With r2SCAN+rVV10, we obtain for adsorption system of SiCl₄ on hydroxylated HfO₂(-111) (monoclinic phase), 2.3 terminal and 2.3 bridging OH nm^-2 (coverage 0.76 per nm², intact) (remark: at best metastable, as a reacted form is lower in r2SCAN+rVV10) a q_ads (Bader, net) of 0.05 e and a ΔE_vac on adsorption of 0.51 eV.
With r2SCAN+rVV10, we obtain for a 3-atom Rh cluster on hydroxylated α-Al₂O₃(0001), with 15.3 bridging OH per nm² (lowest flat-lying form) (remark: the flat form isn't level) a r_min(Rh-Rh) within the cluster of 2.31 Å, a min. distance to a surface oxygen atom of 2.17 Å, a Bader net charge on the supported cluster (positive = electron-deficient) of -0.03 e, a total Hirshfeld spin moment of the cluster of 4.9 Bohr magnetons and an adhesion energy of the cluster to the support, without cluster relaxation energy (positive = attractive) of 2.43 eV.
With HSE06 ΔSCF on r2SCAN+rVV10 geometries, we obtain for a surface O atom (bonded to H and Si, and to Hf of the adsorbate; level with the adsorbate-free surface's top heavy atom) beside reacted Hf(OEt)4 (turned into C8H21HfO4 (with H from the slab, on O)) on OH-terminated α-cristobalite SiO₂(101) bearing 4.9 single Si–OH groups per square nanometer (coverage 0.61 per nm²) (remark: its lab check passed, but had no case like this; other products may be lower) a binding energy Eb of the oxygen 1s level with respect to the vacuum level of the surface without adsorbates (calibrated to one measured line) of 538.90 eV and a XPS chemical shift of O 1s from the substrate component of 0.95 eV.
With r2SCAN (VASP), we obtain for Ge-site Se substitution at the I3 (T2) fault lying in the (0001) plane of Ge in P6₃/mmc (charge 0, relative to its site in the bulk) (remark: not checked against measurements) a site energy ΔE in a hexagonal (ABA) stacking environment, 1.2 Å from the central plane of the planar defect of 0.119 eV, a site energy at 2.1 Å from the fault center (cubic stacking) of 0.052 eV, a site energy at 4.5 Å from the fault center (cubic stacking) of 0.079 eV, a site energy ΔE in a hexagonal (ABA) stacking environment, 5.3 Å from the central plane of the planar defect of 0.152 eV and a site energy ΔE in a hexagonal (ABA) stacking environment, 11.1 Å from the central plane of the planar defect of 0.000 eV.
With DFT-r2SCAN, we obtain for an H atom (neighbours In at 1.95 Å (which has 5 O), In at 2.02 Å (6 O); nearest O at 2.57 and 2.63 Å) at an O vacancy holding one H (charge +1; as H on metal; the missing O was bonded to 3 In and 1 Zn; nearest metals In at 2.1 Å, In at 2.1 Å, In at 2.5 Å, Zn at 2.7 Å and Ga at 3.1 Å) in non-crystalline InGaZnO₄ formed by cooling at 3 kelvin per picosecond (remark: such values missed their lab check, which had only other elements; a learned potential made the glass) a C_Q(²H) of 0.049 MHz and an EFG asymmetry parameter η of 0.11.
With harmonic transition-state theory on rev-vdW-DF2, we obtain for the decomposition of chemisorbed or physisorbed CH₃CHCH₂ to surface-bound CH₃CHCH and H on Al/Co-terminated CoAl(110) (remark: this method missed its lab check on barriers) a log₁₀ of the forward rate constant kf (s⁻¹) at 200 °C of 11.5, a log₁₀ of the forward rate constant kf (s⁻¹) at 300 °C of 11.9, a log₁₀ of the forward rate constant kf (s⁻¹) at 400 °C of 12.1, a log10 of the site-normalized backward rate constant in s⁻¹ at unit coverages, 300 °C of 8.4 and a log10 of the reactive uptake coefficient per gas-surface collision at T = 300 °C of 0.0.
With optB88-vdW//rev-vdW-DF2, we obtain for CH₂N/Ru(10-15) (remark: the same calculation in rev-vdW-DF2 missed its lab check) a formation energy relative to CH₄(g), NH₃(g) and H₂(g) of 0.45 eV.
With DFT-r2SCAN, we obtain for Ca-Si co-doped wurtzite Al₀.₇₅Sc₀.₂₅N with 2.08% Ca and 2.08% Si on the cation sites (stress-free, one quasi-random Al34Sc12SiCaN48 cell) (remark: the same calculation in r2SCAN+rVV10 missed its lab check) a thickness coupling coefficient kt² of 13.8 %.
With r2SCAN+rVV10, we obtain for one triplet O2 molecule in hydrogenated amorphous carbon (a-C:H, 36 at.% H, C₉₆H₅₄ cell) (at one cell's bottleneck, in a ring of 21 C atoms, centred 1.44 Å from the nearest atom of the undisturbed glass, closest contact O to H 1.94 Å) (remark: not checked against measurements; the glass is a bond-switching model; the search can miss sites where the gas takes an electron or reacts) a percolation barrier for permeation through the glass, measured from the free gas of 0.95 eV and a zero-point energy correction to the permeation barrier of 0.04 eV.
Calculations on an intermediate of the gas-phase reaction Hf(CH3O)(MeCp)2(CH3) + cyclo[OSiH2OSiH2] → Hf(OSiH2OSiH2OCH3)(MeCp)2(CH3) (singlet, with both the old and the new bonds; second reactant: a molecular model of a siloxane ring of two Si; surface modeled: silica) with PBE0-D3(BJ)//ωB97X-D3(BJ) (remark: not checked against measurements) yield an enthalpy change from the free reactants at 298 K of -93.7 kJ mol⁻¹.
Calculations on a surface N atom (bonded to 2 H, and to C of the adsorbate; 1.8 Å above the adsorbate-free surface's top heavy atom) beside reacted HCHO (turned into CH4NO (with NH2 from the slab, on Si)) on β-Si₃N₄(0001) (6.0 NH₂/nm², 6.0 NH/nm²) (coverage 0.67 per nm²) with r2SCAN+rVV10 (remark: other products may be lower) yield a minimum N–H bond length of 1.01 Å, a longest N–H bond length of 1.02 Å and a surface–adsorbate N–C bond length of 1.43 Å.
With DFT-HSE06, we obtain for an O atom (bonded to 2 Si at 1.60 to 1.64 Å with an angle of 129°; 0.8 Å into the amorphous SiO2 from the interface at the Si face (0001) of 4H-SiC) in a stack of SiO2 on the polar faces of 4H-SiC (model 2) (remark: one small model of the interface) an IAO atomic charge of oxygen in the electronic ground state of -0.89 e.
Calculations on the addition reaction RuO₄ + H₂ → RuO₂(OH)₂ in the gas phase with PBE0-D3(BJ)//ωB97X-D3(BJ) (remark: not checked against measurements) yield a ΔH‡(298 K) relative to separated reactants on the singlet surface of 44.6 kJ mol⁻¹.
Calculations on Nb7As4 in C2/m (r2SCAN structure, axes b < c < a) with HSE06 + Boltzmann transport with a constant mean free path (remark: not checked against measurements) yield an orbital MR (B ⊥ I, Bλ = 100 T nm, three-axis average) of 5.8 %, an orbital MR (B ⊥ I, Bλ = 1000 T nm, three-axis average) of 110 %, a longitudinal orbital magnetoresistance Δρ/ρ at Bℓ = 100 T nm, averaged over three axes of 3.5 % and a longitudinal orbital magnetoresistance Δρ/ρ at Bℓ = 1000 T nm, averaged over three axes of 53 %.
Calculations on Si-alloyed polar Pca2₁ HfO₂ with Si on 6.25% of cation sites ((111) film at 0% biaxial strain, one quasi-random Hf30Si2O64 cell) with DFT (LDA) (remark: not checked against measurements) yield a lattice parameter a of 5.220 Å, a cell parameter b of 4.937 Å and a unit-cell dimension along the c axis of 4.961 Å.
With r2SCAN+rVV10, we obtain for SiMe3F adsorbed on bare CoSi2(111), ending in a Si-Co-Si trilayer (coverage 0.91 per nm², intact) a deformation energy of the surface of 0.00 eV, an adsorbate distortion energy of 0.00 eV, an interaction energy of the deformed adsorbate and surface of -0.37 eV and a non-local dispersion part of the adsorption energy of -0.27 eV.
With DFT-r2SCAN, we obtain for Mg-Zr co-doped wurtzite AlN with 16.7% Mg and 16.7% Zr on the cation sites ((0001) film at +1% biaxial strain, one quasi-random Al32Mg8Zr8N48 cell) (remark: not checked against measurements) a longitudinal sound velocity v33^D of 8.54 km s⁻¹.
With PBEsol on r2SCAN geometries, we obtain for Mn replacing Cd at the coherent twin interface with (111) twin plane in CdTe in F-43m (a rotation twin, charge 0) (remark: not checked against measurements) an E_seg at the site nearest the fault plane, negative for binding of -0.001 eV.
With transition-state theory with Eckart tunneling on PW6B95-D3(BJ)//ωB97X-D3(BJ), we obtain for the gas-phase protolysis Ru(EtCp)2 + N2H4 → Ru(NH2NH)(EtCp) + EtCpH (EtCpH: 1-ethylcyclopentadiene) (remark: the same calculation in ωB97M-V missed its lab check on rates; part of the path wasn't followed, so the barrier may be higher) a log10(k∞/cm³ molecule⁻¹ s⁻¹) at 100 °C of -43.8, a log10(k∞/cm³ molecule⁻¹ s⁻¹) at 200 °C of -37.7, a log10(k∞/cm³ molecule⁻¹ s⁻¹) at 300 °C of -33.7 and a log10(k∞/cm³ molecule⁻¹ s⁻¹) at 400 °C of -30.8.
With r2SCAN-D4//ωB97X-D3(BJ), we obtain for the gas-phase reaction MoH2Cp2 + Si(OH)(OSiH3)3 → MoH(OSi(OSiH3)3)Cp2 + H2 (second reactant: a molecular model of a lone silanol; surface modeled: silica) (remark: not checked against measurements) an enthalpy of reaction at 298 K of -23.4 kJ mol⁻¹.
Calculations on the gas-phase dissociation La(NH2)2⁺ → La(NH2)⁺ + NH2 with ωB97M-V//ωB97X-D3(BJ) (remark: not checked against measurements) yield an energy of dissociation at 0 K of 4.30 eV.
Calculations on the gas-phase dissociative electron attachment e⁻ + Co(MeCp)2 → Co(MeCp)⁻ + MeCp with B2GP-PLYP-D3(BJ)//ωB97X-D3(BJ) (remark: not checked against measurements) yield a minimum energy thermochemically required for the reaction at 0 K of 3.04 eV.
With harmonic transition-state theory on RPBE//rev-vdW-DF2, we obtain for the reaction Co(CH2CHCH)(CO)3* → Co(CO)3* + CH2CHCH* on Co/Si-terminated CoSi(100) (remark: no saddle, as the path falls straight to the products) a log10 of the site-normalized backward rate constant in s⁻¹ at unit coverages, 300 °C of 2.4.
With ωB97M(2)//PBE0-D3(BJ), we obtain for the gas-phase reaction AlH2(NEtMe) → AlH2(NHMe) + C2H4 (remark: not checked against measurements) a one-step enthalpy of the transition state relative to the reactants at 298 K of 314.9 kJ mol⁻¹.